Simulation summary

At the RPBE//rev-vdW-DF2 level, the dissociation of adsorbed SiH4 into adsorbed SiH3 and H on Br-precovered Mo(110) (3.6 Br atoms per nm²) (surface cell area 1.12 nm²) (remark: the clean surface's value is doubtful) shows a difference in gas-referenced transition-state energy between the covered and clean surfaces (covered − clean) of 0.45 eV.